First-principles data

Task: estimate the r2SCAN result for V2Fe2Au [P4/mbm].
Answer: interband ε2 (0.5 eV) 81, interband ε2 (0.75 eV) 65, interband ε2 (1 eV) 53, interband ε2 (1.25 eV) 42, interband ε2 (1.5 eV) 31 and interband ε2 (2 eV) 25

Task: estimate the r2SCAN result for InPdZr₆ [Pm3̄, #200].
Answer: elastic constant (C11) 192 GPa, elastic constant (C12) 66.3 GPa and elastic constant (C44) 31.6 GPa

Task: estimate the r2SCAN result for CoGaLa₂ [Cmcm, #63].
Answer: interband ε2 (3 eV) 13 and interband ε2 (5 eV) 7.4

Task: estimate the r2SCAN result for C₂OSc₆ [Pnnm, #58].
Answer: formation energy -1.06 eV per atom

Task: estimate the r2SCAN result for Au₆CuSnSr₂ [C2/m, #12].
Answer: field gradient Vzz (Sr) 1.23 ×10²¹ V/m², field gradient's asymmetry (Sr) 0.22, quadrupole coupling size (Sr) 9.08 MHz, highest NQR line (Sr) 1.51 MHz, field gradient Vzz (Cu) -3.79 ×10²¹ V/m² and field gradient's asymmetry (Cu) 0.29

Q: What does r2SCAN give for CsF₆K₂Zn [P2₁/c, #14]?
A: The site moments (Zn) is 0.28 μB.

Task: estimate the r2SCAN result for BMg₈Pt₄ [Fd3̄m, #227].
Answer: interband ε2 (3 eV) 8.3 and interband ε2 (5 eV) 4.6

Task: estimate the r2SCAN result for MgPt₄Si₃Y₂ [P4̄m2, #115].
Answer: unscreened plasma energy of free electrons 4.30 eV, least unscreened plasma energy over polarisations 3.17 eV, lowest plasmon 17.72 eV, plasmonic quality −ε1/ε2 at 633 nm 0.40, sunlight absorbed by an opaque piece 42 % and daylight through a 10 nm film 42 %

Q: What does r²SCAN+rVV10 give for Cs6HgBr5 [C2/m]?
A: The nearest neighbours (Cs–Br) is 3.54 Å and the nearest neighbours (Cs–Hg) is 3.77 Å.

Task: estimate the r2SCAN result for B₂Eu₂GeO₈ [Pbcn, #60].
Answer: electrons per atom (filled shells, Eu 5d) 1.1, band centre from the valence band top (filled shells, Eu 5d) -3.13 eV, electrons per atom (filled shells, Eu 4f) 6.2, band centre from the valence band top (filled shells, Eu 4f) -1.06 eV, electrons per atom (filled shells, Ge 4s) 0.6 and band centre from the valence band top (filled shells, Ge 4s) -7.58 eV

Q: What does r²SCAN+rVV10 shifted to the HSE06 gap give for C₆H₁₄N₈NiO₂ [P2₁/c, #14]?
A: The refractive index at long wavelengths is 1.84, the electronic permittivity is 3.37, the refractive index at 589 nm is 1.92, the birefringence at long wavelengths is 0.486, the birefringence at 589 nm is 0.600 and the Abbe number is 11.

Task: estimate the HSE06 result for C₂₀H₁₈N₄O₄ [P1̄, #2].
Answer: calculated least direct gap 3.57 eV and calculated band gap with spin-orbit coupling 3.38 eV

Task: estimate the r2SCAN result for C₅Ti₆ [C2/m, #12].
Answer: electrons per atom (filled shells, Ti 3d) 2.7, band centre from the Fermi level (filled shells, Ti 3d) -2.82 eV, electrons per atom (filled shells, C 2p) 3.4 and band centre from the Fermi level (filled shells, C 2p) -3.23 eV

Task: estimate the HSE06 result for Bi2SbTe3 [P-3m1].
Answer: calculated band gap with spin-orbit coupling 0.00 eV

Task: estimate the r²SCAN+rVV10 result for BrCl₂Fr [R3̄m, #166].
Answer: mean Bader charge (Fr) 0.89 e, mean Bader charge (Br) 0.10 e and mean Bader charge (Cl) -0.50 e

Q: What does r2SCAN give for InPt₄Si₃Y₂ [P4̄m2, #115]?
A: The resistivity times mean free path along worst axis is 15.8 ×10⁻¹⁶ Ω m².